We ran RPBE at r2SCAN's lattice on a defect pair of arsenic incorporated on the silicon sublattice and carbon incorporated on the oxygen sublattice in alpha-quartz SiO2 (charge state 0, C1 symmetry) and found that its C–O bond length at the defect is 1.364 Å.

When a C atom (bonded to O and 2 C; one of 2 alike) of intact adsorbed hexafluoroacetylacetone (enol) on F-terminated m-HfO2(-111) (18.3 F nm⁻²) (surface concentration Γ = 0.76 nm⁻²) is calculated with r2SCAN+rVV10 (remark: the surface is metastable, as it has a lower form; a bond of the surface opens), the carbon–oxygen bond length is 1.29 Å, the smallest bond length d(C–C) is 1.37 Å, the longest C-C bond distance is 1.53 Å and the height above the topmost non-hydrogen atom of the adsorbate-free surface is 2.0 Å.